Calculated properties

[transition-state theory on RPBE with r²SCAN+rVV10's prefactor] Cu adatom at a close-packed step on Cu(100) with Ag at alternate step-edge sites (remark: the same calculation in r2SCAN+rVV10 missed its lab check on barriers; the adatom is metastable, as it's lower once it enters or rearranges the surface; the added element's arrangement is assumed; the prefactor is assumed, and may be tenfold off): rate per path of descending the step by exchange (25 °C) = 3.4e+08 s⁻¹, rate per path of descending the step by exchange (100 °C) = 2.2e+09 s⁻¹, rate per path of descending the step by exchange (250 °C) = 1.9e+10 s⁻¹, rate per path of descending the step by exchange (400 °C) = 6e+10 s⁻¹
[transition-state theory on r²SCAN+rVV10] a single Ru adatom at a B step (with a triangular microfacet) of Ir(111) (remark: this method missed its lab check on barriers; functionals disagree on its spin; the prefactor is assumed, and may be tenfold off): rate per path of descending the step by exchange (25 °C) = 3900 s⁻¹, rate per path of descending the step by exchange (100 °C) = 230000 s⁻¹, rate per path of descending the step by exchange (250 °C) = 2.3e+07 s⁻¹, rate per path of descending the step by exchange (400 °C) = 3e+08 s⁻¹
[transition-state theory on r²SCAN+rVV10 with PBEsol's prefactor] a single Rh adatom at an A step (with a square microfacet), with Mn in every second site of its edge, of Rh(111) (remark: this method missed its lab check on barriers; the adatom is metastable, as it's lower once it enters or rearranges the surface; the added element's arrangement is assumed; the prefactor is assumed, and may be tenfold off): rate per path of descending the step by exchange (25 °C) = 5.5e+10 s⁻¹